Simulation summary

| Compound | Symmetry | System | Method | Remark | Surface energy γ [J m-2] |
|---|---|---|---|---|---|
| SrSmAlO4 | No. 63 | (010) facet | r2SCAN | - | 0.98 |
| B27 HfB | - | (102) facet | r2SCAN | - | 2.54 |
| Zr24P8H | No. 3 | (50-1) facet | r2SCAN+rVV10 | - | 2.14 |
| CuHg2AlS4 | No. 82 | (001) facet | r2SCAN+rVV10 | may be polar | 0.63 |